compound; space group; case; theory; result; experimental value
YScNi2Al4; #38; -; GGA-PBEsol; formation energy from the elements -0.65 eV/atom; -
Zr2NbCo6Sn3; #71; -; r²SCAN+rVV10; "N(E) within ~0.4 eV of EF 0.143 states/eV per atom; electron spin polarization in an energy window around EF 94.37 %; largest single-site spin moment (m_max) 1.332 μ_B"; -
CCl4; #121; -; SevenNet-l3i5+D3(BJ) (machine-learned potential); cell volume per atom 25.4 Å^3/atom; -
Ti3Mo2; #139; -; HSE; lowest optical-branch frequency at the BZ center (negative for an imaginary mode) 92.97 cm-1; -
CdAlGaSe3Te; #1; (100)-plane biaxial strain: +3%; HSE; calculated min. direct gap 2.386 eV; -
HgGa2SeTe3; #1; -; HSE; lowest optical-branch frequency at the BZ center (negative for an imaginary mode) 41.65 cm-1; -
SnPbSi; #156; -; optB88-vdW; cell volume per atom 32.9 Å^3/atom; -
GeSe2; #122; (110)-plane biaxial strain: -3%; r²SCAN+D3(BJ)-ATM; "relative permittivity εr (electronic contribution, averaged over directions) 6.688; direction-averaged n(0) 2.586"; unstrained GeSe2 (phase not stated): refractive index 2.83 (at 589 nm, middle principal value)
HgZnS2; #156; -; GGA-PBEsol; Debye temperature from elastic constants 226.4 K; -
Rh4GaAl3; #123; -; HSE; N(E) within ~0.2 eV of EF 0.203 states/eV per atom; -
ScAgSe2; #160; [0001] axis strained uniaxially by +1.5%; r²SCAN+D3(BJ)-ATM; "relative permittivity εr (electronic contribution, averaged over directions) 8.421; direction-averaged n(0) 2.902"; -
Nb5Ag; #123; -; r²SCAN; N(E) within ~0.2 eV of EF 0.960 states/eV per atom; -